Si3C (P3m1), under an applied pressure of 20 GPa | SCAN (remark: doubtful: the cell's symmetry or starting geometry may have kept it from a lower structure) | density of states within about 0.2 eV of the Fermi level: 0.294 states/eV per atom | mean Fermi velocity: 9.172 10⁵ m/s
Zn2ZrN2 (P-3m1), on the lattice of Mg2ZrN2 | WC | density of states within about 0.2 eV of the Fermi level: 0.108 states/eV per atom
Cu4SSeTe2 (P3m1), +1% biaxial strain in the (10-10) plane | optB88-vdW | density of states within about 0.2 eV of the Fermi level: 0.742 states/eV per atom
Al4GaAs3N2 (R3m) | optPBE-vdW | density of states within about 0.2 eV of the Fermi level: 0.093 states/eV per atom
GaP (P-6m2) | r²SCAN | density of states within about 0.2 eV of the Fermi level: 0.356 states/eV per atom | mean Fermi velocity: 11.22 10⁵ m/s | energy relative to the zinc blende structure: 665.0 meV/atom
SnInNb6 (Pm-3), uniaxial strain ∥ [001]: +1% | r²SCAN | density of states within about 0.2 eV of the Fermi level: 1.404 states/eV per atom | energy relative to the unstrained cell: 0.207 meV/atom | uniaxial stress, positive in tension: 0.803 GPa
HfRuCuSi2 (I-4m2) | TM | density of states within about 0.2 eV of the Fermi level: 0.648 states/eV per atom
RhVTi2 (P4/mmm) | optPBE-vdW | density of states within about 0.2 eV of the Fermi level: 1.082 states/eV per atom | mean Fermi velocity: 3.191 10⁵ m/s
Hf2Ge (I4/mcm) | HSE06 | density of states within about 0.2 eV of the Fermi level: 0.354 states/eV per atom
TaRuCo (P63/mmc) | HSE06 | density of states within about 0.2 eV of the Fermi level: 0.365 states/eV per atom
IrRuTiMg (F-43m), (111)-plane biaxial strain: -1% | r2SCAN+rVV10 | density of states within about 0.2 eV of the Fermi level: 0.646 states/eV per atom | mean Fermi velocity: 4.726 10⁵ m/s | energy relative to the unstrained cell: 3.140 meV/atom | mean in-plane stress, positive in tension: -3.491 GPa
Cu2Mo (Fd-3m), in the MoNi2 lattice | r²SCAN | density of states within about 0.2 eV of the Fermi level: 0.770 states/eV per atom | Drude plasma energy (mean over directions): 4.492 eV
NbTaCN (P6_3mc) | r²SCAN | density of states within about 0.2 eV of the Fermi level: 0.286 states/eV per atom
CuAgPt (P3m1) | r²SCAN | density of states within about 0.2 eV of the Fermi level: 0.342 states/eV per atom | mean Fermi velocity: 8.848 10⁵ m/s | Drude plasma energy (mean over directions): 7.078 eV | Drude plasma energy (in the basal plane): 7.593 eV | Drude plasma energy (along c): 5.916 eV | resistivity times mean free path, ρλ (mean over directions): 9.107 10⁻¹⁶ Ω m²
Zr3Zn (Pm-3n) | PBEsol | density of states within about 0.2 eV of the Fermi level: 0.875 states/eV per atom | shear modulus (Hill average): 57.40 GPa | Young's modulus (Hill average): 145.8 GPa | elastic constant C11: 206.3 GPa | elastic constant C12: 55.29 GPa | elastic constant C44: 47.73 GPa
Pt3Ag2Cu (P-3m1), -1% uniaxial strain along [11-20] | PBEsol | density of states within about 0.2 eV of the Fermi level: 0.412 states/eV per atom | energy relative to the unstrained cell: 1.260 meV/atom | uniaxial stress, positive in tension: -2.797 GPa
Sc3N2 (R-3m) | N12 | density of states within about 0.2 eV of the Fermi level: 0.584 states/eV per atom
SnAg5 (P-62m), (0001)-plane biaxial strain: -2% | vdW-DF-cx | density of states within about 0.2 eV of the Fermi level: 0.304 states/eV per atom
WC-type molybdenum mononitride, under +1.5% shear between [1-100] and [11-20] | PBEsol | density of states within about 0.2 eV of the Fermi level: 0.532 states/eV per atom | mean Fermi velocity: 6.412 10⁵ m/s | energy relative to the unstrained cell: 1.615 meV/atom | shear stress: 3.501 GPa
PtIr2Ti3 (P4/mmm) | r²SCAN | density of states within about 0.2 eV of the Fermi level: 0.922 states/eV per atom
NbCrN (P4/nmm), +1% uniaxial strain along [001] | r²SCAN | density of states within about 0.2 eV of the Fermi level: 0.360 states/eV per atom | energy relative to the unstrained cell: 1.557 meV/atom | uniaxial stress, positive in tension: 4.344 GPa
CdSb2 (I4122), +0.75% biaxial strain in the (110) plane | PBEsol | density of states within about 0.2 eV of the Fermi level: 0.143 states/eV per atom | energy relative to the unstrained cell: 0.861 meV/atom | mean in-plane stress, positive in tension: 0.575 GPa
Ga4BaSi3 (P4/mmm) | r²SCAN | density of states within about 0.2 eV of the Fermi level: 0.280 states/eV per atom
MoTa (Cmme) | HSEsol | density of states within about 0.2 eV of the Fermi level: 0.572 states/eV per atom | mean Fermi velocity: 6.626 10⁵ m/s
YAgAu2 (P4/mmm) | WC+SOC | density of states within about 0.2 eV of the Fermi level: 0.608 states/eV per atom | mean Fermi velocity: 5.350 10⁵ m/s
Nb2CuSb3 (P-4m2), uniaxial strain ∥ [001]: +0.75% | PBEsol | density of states within about 0.2 eV of the Fermi level: 0.597 states/eV per atom | energy relative to the unstrained cell: 0.672 meV/atom | uniaxial stress, positive in tension: 1.416 GPa
Os4Al3Si (P4/mmm) | r²SCAN | density of states within about 0.2 eV of the Fermi level: 0.546 states/eV per atom | shear modulus (Hill average): 138.5 GPa | Young's modulus (Hill average): 354.6 GPa | elastic constant C11: 439.0 GPa | elastic constant C12: 194.9 GPa | elastic constant C13: 182.7 GPa
Sn2YCa (P4/mmm) | HSEsol (remark: doubtful: the k-mesh, or the interpolation on it, may be too coarse) | density of states within about 0.2 eV of the Fermi level: 0.505 states/eV per atom | mean Fermi velocity: 7.203 10⁵ m/s
SrLa2AlO (P4/mmm) | OFR2 | density of states within about 0.2 eV of the Fermi level: 0.448 states/eV per atom
Sn4Si3C (P3m1) | r²SCAN | density of states within about 0.2 eV of the Fermi level: 0.084 states/eV per atom
Au2PdZn (P4/mmm) | LAK | density of states within about 0.2 eV of the Fermi level: 0.292 states/eV per atom
SnGaO2 (R-3m) | SOGGA | density of states within about 0.2 eV of the Fermi level: 0.104 states/eV per atom